Simulation summary

| Compound | System | Theory | Remark | Result |
|---|---|---|---|---|
| oxygen vacancy with incorporated fluorine near the interface between amorphous La$_2$O$_3$ and the amorphous SiO$_2$ beneath it | at a depth of 1.8 Å in amorphous La$_2$O$_3$ from interface 1 | HSE06 hybrid DFT | one site in one model; a metastable level; the glass itself may hold the carrier; a lower electronic state wasn't relaxed; this method missed its lab check | (0/-1) charge transition level above the VBM of amorphous La$_2$O$_3$ 4.33 eV |
| oxygen vacancy with incorporated hydrogen near the interface between amorphous La$_2$O$_3$ and the amorphous HfO$_2$ beneath it | at a depth of 0.5 Å in amorphous HfO$_2$ from interface 1 | HSE06 hybrid DFT | one site in one model; a metastable level; the passivant doesn't stay bonded at the defect; includes a wider rearrangement of the stack; this method missed its lab check | (+2/+1) charge transition level above the VBM of amorphous La$_2$O$_3$ 1.52 eV |